Computed values

Crystal; Case; Functional; Remark; Thermodynamic threshold (T = 0 K) [eV]
gas-phase SO2F⁺ production via e⁻ + FSO3H → SO2F⁺ + OH + 2e⁻; parent molecule: fluorosulfonic acid; ωB97M-V//ωB97X-D3(BJ); not checked against measurements; 14.54
gas-phase GaBr3⁺ production via e⁻ + GaBr3(CO) → GaBr3⁺ + CO + 2e⁻; -; B2GP-PLYP-D3(BJ)//ωB97X-D3(BJ); not checked against measurements; 10.65
the gas-phase dissociative ionization e⁻ + SeO2Br → SeO2⁺ + Br + 2 e⁻; -; r2SCAN-D4//ωB97X-D3(BJ); not checked against measurements; 12.03
gas-phase dissociative ionization e⁻ + GaBr3(PMe3) → GaBr2(PMe3) + Br⁺ + 2 e⁻; -; PBE0-D3(BJ)//ωB97X-D3(BJ); not checked against measurements; 15.58
gas-phase ion-pair formation e⁻ + AlMe2(SiMe3) → AlMe2⁺ + SiMe3⁻ + e⁻; -; PBE0-D3(BJ)//ωB97X-D3(BJ); not checked against measurements; 8.30
ion-pair production in the gas phase (e + CH2FBr → CH2Br⁺ + F⁻ + e); -; B2GP-PLYP-D3(BJ)//ωB97X-D3(BJ); not checked against measurements; 9.81
gas-phase Zn(SiH3)⁺ production via e⁻ + Zn(SiH3)2 → Zn(SiH3)⁺ + SiH3 + 2e⁻; -; B2GP-PLYP-D3(BJ)//ωB97X-D3(BJ); not checked against measurements; 9.56
gas-phase dissociative ionization e⁻ + AlMe3(CO) → AlMe2(CO)⁺ + CH3 + 2 e⁻; -; r2SCAN-D4//ωB97X-D3(BJ); not checked against measurements; 9.12
dissociative ionization of gas-phase CdI2 by electron impact to give CdI⁺ + I + 2e⁻; -; PBE0-D3(BJ)//ωB97X-D3(BJ); not checked against measurements; 11.00
electron-attachment-induced cleavage of vapor-phase BrF4 into neutral BrF3 and the atomic fluorine anion; -; B2GP-PLYP-D3(BJ)//ωB97X-D3(BJ); not checked against measurements; -2.32
gas-phase DEA reaction GeCl2I2 + e⁻ → GeClI2⁻ + Cl; -; r2SCAN-D4//ωB97X-D3(BJ); not checked against measurements; -0.19
process SnHBr3(g) + e⁻ → SnBr3(g) + H⁺(g) + 2e⁻; -; B2GP-PLYP-D3(BJ)//ωB97X-D3(BJ); not checked against measurements; 16.28
the gas-phase dissociative electron attachment e⁻ + GaH2(NHtBu) → GaH2⁻ + NHtBu; -; CCSD(T)//ωB97X-D3(BJ); not checked against measurements; 2.65
the gas-phase dissociative electron attachment e⁻ + TiMeCl2 → TiCl2 + CH3⁻; -; CCSD(T)//ωB97X-D3(BJ); not checked against measurements; 2.54
gas-phase InH(NH2)⁺ production via e⁻ + InH(NH2)2 → InH(NH2)⁺ + NH2 + 2e⁻; -; ωB97M-V//ωB97X-D3(BJ); "not checked against measurements; a structure keeps a stray imaginary mode"; 9.79
gas-phase dissociative ionization e⁻ + WEtF5 → WEtF4⁺ + F + 2 e⁻; -; PBE0-D3(BJ)//ωB97X-D3(BJ); not checked against measurements; 12.33